Within DFT-r2SCAN, InGa2AlSb3As (Cm, No. 8) is found to have an energy of mixing from InGa2AlSb4 and InGa2AlAs4 in the Cm structure of 30.45 meV/atom.